When a Zn3V2O8(12-32) slab in R-3m, rhombohedral is calculated with r2SCAN meta-GGA (remark: perhaps lowered by a distortion), the surface energy σ is 0.83 J m-2.

We ran r2SCAN meta-GGA on SmMnB4 in Cmmm, orthorhombic and found that its ρ is 6.75 g/cm3 and its DOS at E_F is 0.179 per eV per atom.

We ran DFT (PBEsol) on V4C3 in Cmmm, orthorhombic and found that its ρ is 5.88 g/cm3, its signed distance to the hull of all other phases (positive above) is 52 meV atom⁻¹ and its DOS at E_F is 0.62 per eV per atom.

We ran rev-vdW-DF2 on Li4(O2)F2 in P6_3/mmc, hexagonal and found that its mean atomic volume is 8.3 Å³ per atom.

When Li2Ca8O9 in R-3m, rhombohedral is calculated with Slack's formula on r2SCAN's elastic constants, the lattice thermal conductivity at 300 K from the Slack model is 17.2 W m-1 K-1.

When TiCo4BeGa2 in P4/mmm, tetragonal is calculated with r2SCAN, harmonic, the lowest zone-centre optical mode frequency calculated with r2SCAN (negative if imaginary) is 141 cm-1, the frequency of the top phonon branch at Γ at the r2SCAN level, ignoring LO-TO splitting is 386 cm-1, the lowest cell-doubling phonon frequency (r2SCAN, negative if imaginary) is 100 cm-1, the frequency of the most unstable phonon mode from r2SCAN (negative, or 0 if all modes are stable) is 0 cm-1, the highest lattice vibrational frequency from the r2SCAN meta-GGA is 394 cm-1 and the avg. phonon freq. (DFT, r2SCAN) is 240 cm-1.

We ran r2SCAN+rVV10 on an Y15Bi4Mg5AsSe15(01-12) slab in R-3m, rhombohedral and found that its surface energy σ is 0.71 J m-2.

When ScOs2Ga in Fm-3m, cubic is calculated with r2SCAN meta-GGA, the lowest plasma energy ħω_p over all polarisations is 5.94 eV, the ω_p,mid/ω_p,max (principal values) is 1, the fraction of incident solar radiation absorbed by a flat surface is 37 %, the light transmittance τ_v of a layer of thickness 10 nm under daylight illumination is 56 %, the plasmonic FOM (−Re ε/Im ε) at 633 nm is 0.69 and the power reflection coefficient at 633 nm is 51 %.

We ran r2SCAN+D4 on ZrTe2Se in P2_1/m, monoclinic and found that its elastic shear modulus is 16 GPa and its tensile modulus is 41 GPa.

We ran r2SCAN+rVV10 on SeS in P4/nmm, tetragonal and found that its lowest plasma energy ħω_p over all polarisations is 1.47 eV, its ω_p,mid/ω_p,max (principal values) is 1, its fraction of incident solar radiation absorbed by a flat surface is 30 %, its light transmittance τ_v of a layer of thickness 10 nm under daylight illumination is 91 %, its plasmonic FOM (−Re ε/Im ε) at 633 nm is 1.85 and its power reflection coefficient at 633 nm is 71 %.

We ran r2SCAN+rVV10, harmonic on CsAgSe in P4/nmm and found that its r2SCAN rms vibrational amplitude of Ag per Cartesian direction at 298 K is 0.191 Å.

We ran r2SCAN, on the structure from r2SCANh on Bi2ZrTiO7 in P41 and found that its ε_∞ (r2SCAN) is 5.47.

We ran r2SCAN meta-GGA on Ba8Bi10O27 in R-3, rhombohedral and found that its elastic shear modulus is 46 GPa and its tensile modulus is 119 GPa.

We ran r2SCANh on Zn2Si5P4H4 in I-42d, tetragonal and found that its formation enthalpy is -0.11 eV per atom.

When AlB2-type TiB2 (spin-orbit: if heavy) is calculated with r2SCAN meta-GGA, the phonon-limited resistivity at 300 K along the most conductive direction (r2SCAN, with any spin-orbit correction) is 6.21 micro-ohm cm, the ρ_max/ρ_min over directions (r2SCAN, SOC-corrected where applicable) is 1.28, the phonon-limited resistivity at 77 K from the Ziman formula (r2SCAN, including any spin-orbit correction) is 0.18 micro-ohm cm, the d ln ρ_e-ph/dT at T = 300 K (r2SCAN, SOC-corrected where applicable) is 0.551 % per K, the Drude relaxation time at 300 K is 51.6 fs and the Drude plasma frequency calculated with r2SCAN is 3.76 eV.

We ran r2SCAN meta-GGA on Zr2B2C in P6_3/mmc, hexagonal and found that its intrinsic resistivity at 300 K is 9.7 micro-ohm cm.